Calculated properties

TaWCN [P3m1] | PBEsol | N(E) within ~0.2 eV of EF: 0.224 states/eV per atom | average vF: 4.406 10⁵ m/s
As3 Ca2 In3 [P4mm, tetragonal] | PBE+D2 | N(E) within ~0.2 eV of EF: 0.280 states/eV per atom
Pt1 Se4 V1 [C2/m, monoclinic] | RPBE | N(E) within ~0.2 eV of EF: 0.412 states/eV per atom | spin polarisation near the Fermi level: 62.27 % | max. atomic spin moment ms: 1.403 μB
Cu3 Ga1 N1 [Pm-3m, cubic], at 7.5 GPa | r²SCAN | N(E) within ~0.2 eV of EF: 0.353 states/eV per atom
A15 V3Pt, +3% biaxial strain in the (110) plane | revPBE | N(E) within ~0.2 eV of EF: 1.411 states/eV per atom
Nb2CN [Imm2], +1.5% biaxial strain in the (001) plane | r2SCAN+rVV10 | N(E) within ~0.2 eV of EF: 0.529 states/eV per atom | average vF: 3.394 10⁵ m/s
Cu1 Ta1 [R-3m, rhombohedral] | PBEsol | N(E) within ~0.2 eV of EF: 0.756 states/eV per atom | average vF: 5.237 10⁵ m/s
TiNiCuAl [P4mm] | LAK | N(E) within ~0.2 eV of EF: 0.572 states/eV per atom | average vF: 4.231 10⁵ m/s | spin polarisation near the Fermi level: 18.79 % | max. atomic spin moment ms: 0.643 μB
Mn2Co4InAl [R-3m] | PBE | N(E) within ~0.2 eV of EF: 0.679 states/eV per atom | spin polarisation near the Fermi level: 52.93 % | max. atomic spin moment ms: 2.803 μB
TiBiFe2O6 [R3] | revPBE | N(E) within ~0.2 eV of EF: 0.730 states/eV per atom | spin polarisation near the Fermi level: 19.98 % | max. atomic spin moment ms: 3.560 μB
TiMo7 [P2/m], +5.4% shear strain between [100] and [010] | r²SCAN | N(E) within ~0.2 eV of EF: 0.526 states/eV per atom | energy relative to the unstrained structure: 18.53 meV/atom | shear stress component: 6.791 GPa
Cs1 P2 Re2 [I4/mmm, tetragonal], on the lattice of CsMn2P2 | PBEsol | N(E) within ~0.2 eV of EF: 0.683 states/eV per atom
VMoZn6 [P4/mmm] | PW91 | N(E) within ~0.2 eV of EF: 0.310 states/eV per atom
Pd1 Pt1 S2 [R3m, rhombohedral] | optB88-vdW | N(E) within ~0.2 eV of EF: 0.585 states/eV per atom | average vF: 5.498 10⁵ m/s | Hill-averaged shear modulus GH: 26.05 GPa | E_Hill: 68.92 GPa | C11: 128.8 GPa | C12: 68.97 GPa
In1 Lu1 N2 [P4/mmm, tetragonal] | PBEsol+D3(BJ) | N(E) within ~0.2 eV of EF: 0.018 states/eV per atom
Ge2 Si2 Ti1 W1 [C2, monoclinic] | PBE | N(E) within ~0.2 eV of EF: 0.410 states/eV per atom